DFT results

Formula & Symmetry & Case & Method & Remark & Result \\
\hline
VN & P-6m2 & Na on V's site & PBEsol on r2SCAN geometries & not checked against measurements; a structure wasn't relaxed in its final electronic state & solution energy (against bulk Na and bulk V) 5.66 eV \\
NbN & P-6m2 & Ni on N's site & optB86b-vdW on r2SCAN geometries & not checked against measurements & solution energy (against bulk Ni and N2) 7.20 eV \\
Ru₂Al₃ & I4/mmm, #139 & silver incorporated on the ruthenium sublattice (Ag_{Ru}), chemical potentials bounded by the elemental phases or spontaneous vacancy formation, competing compounds not considered & DFT (r2SCAN) & not checked against measurements & solution energy (Ru-rich, Ag from bulk Ag) 1.60 eV; solution energy (Al-rich, Ag from bulk Ag) -0.31 eV \\
Mo₂C & Pbcn, #60 & niobium incorporated on the molybdenum sublattice (Nb_{Mo}) & RPBE on r2SCAN geometries & not checked against measurements & solution energy (against bulk Nb and bulk Mo) -0.69 eV \\
Ni2Si & Pnma & interstitial P, most stable site, P takes a site of Si and pushes that atom out, P next to 9 Ni, host Ni/Si displaced off the lattice sites, P taken from P2 gas & PBEsol on rescaled r2SCAN geometries & not checked against measurements; the lowest interstitial has a host atom off its site, which may take a high barrier to reach; in the undisturbed crystal it would dissolve less, bind to vacancies more strongly and perhaps move faster & solution energy (without zero-point energy) 1.97 eV; solution energy (with zero-point energy from r2SCAN) 2.02 eV \\
OsAl & Pm3̄m, #221 & calcium incorporated on the osmium sublattice (Ca_{Os}) & DFT (r2SCAN) & not checked against measurements & solution energy (against bulk Ca and bulk Os) 2.35 eV \\
PtAl₂ & Fm3̄m, #225 & manganese incorporated on the platinum sublattice (Mn_{Pt}) & DFT (r2SCAN) & not checked against measurements & solution energy (against bulk Mn and bulk Pt) 3.43 eV \\
WSi₂ & I4/mmm, #139 & hafnium incorporated on the silicon sublattice (Hf_{Si}) & DFT (r2SCAN) & not checked against measurements; may not be converged with the cell's size & solution energy (against bulk Hf and bulk Si) 1.98 eV \\
W interstitial in a-LaAlO₃ & - & total charge +3, E_F halfway between the band edges, sample mean over cells with the metal at each cell's lowest-energy site & HSE06 on r2SCAN geometries & not checked against measurements; a learned potential made the glass & solution energy (against a free W atom) -5.97 eV \\
WC & P6̄m2, #187 & indium incorporated on the carbon sublattice (In_{C}) & optB86b-vdW on r2SCAN geometries & not checked against measurements & solution energy (against bulk In and diamond) 10.71 eV \\
added silver atom in amorphous silicon oxycarbide with 9% C and no H & - & total charge -1, E_F halfway between the band edges, sample mean over cells with the metal at each cell's lowest-energy site & DD-PBE0 on r2SCAN geometries & not checked against measurements; the glass is a bond-switching model & solution energy (against a free Ag atom) 0.73 eV \\
an extra Ge atom in amorphous SiO2 with one OH group to six Si & - & charge +1, Fermi level at mid-gap, mean over cells' lowest sites & DD-PBE0 on r2SCAN geometries & not checked against measurements; the glass is a bond-switching model & solution energy (against a free Ge atom) -1.75 eV \\
Mo3Al & Pm-3n & Ca on Mo's site, rich limits set by the pure elements or spontaneous vacancies, ignoring other compounds & DFT (r2SCAN) & not checked against measurements & solution energy (Mo-rich, Ca from bulk Ca) 3.46 eV; solution energy (Al-rich, Ca from bulk Ca) 3.12 eV \\
TaB2 & P6/mmm & Fe on B's site & PBEsol on r2SCAN geometries & not checked against measurements & solution energy (against bulk Fe and bulk B) 0.14 eV \\
Ir interstitial in a-SiOCN with 11% H & - & total charge +1, E_F halfway between the band edges, sample mean over cells with the metal at each cell's lowest-energy site & r2SCAN+rVV10 on r2SCAN geometries & not checked against measurements; the glass is a bond-switching model & solution energy (against bulk Ir) 3.75 eV; solution energy (against a free Ir atom) -3.83 eV \\
TiSi₂ & Fddd, #70 & beryllium incorporated on the silicon sublattice (Be_{Si}), chemical potentials bounded by the elemental phases or spontaneous vacancy formation, competing compounds not considered & DFT (r2SCAN) & not checked against measurements & solution energy (Ti-rich, Be from bulk Be) 0.31 eV; solution energy (Si-rich, Be from bulk Be) 1.10 eV \\